Simulation summary

Task: estimate the DFT-PBEsol result for Bi2RuAlO6 (R-3m) (on the lattice of Bi2RuFeO6).
Answer: magnetization M 0.10 Bohr magnetons per atom